An interstitial S atom in Ta (elemental tantalum) (P42/mnm) (p(S2) = 1 bar, compound formation neglected) was studied in RPBE on rescaled r2SCAN geometries (remark: not checked against measurements), where its log10 of the sulfur solubility (atoms per host atom) at 800 °C equals -2.3.
Within r2SCAN, an interstitial S atom in WN (tungsten mononitride) (Pm-3m) (S kicks out one N and occupies its site, S2 partial pressure of 1 bar, neglecting compound formation) (remark: not checked against measurements; the lowest interstitial has a host atom off its site, which may take a high barrier to reach; in the undisturbed crystal it would dissolve less, bind to vacancies more strongly and perhaps move faster) is found to have a log10 of the sulfur solubility (atoms per host atom) at 100 °C of -35.1, a log10 of the sulfur solubility (atoms per host atom) at 400 °C of -21.6 and a log10 of the sulfur solubility (atoms per host atom) at 800 °C of -15.2.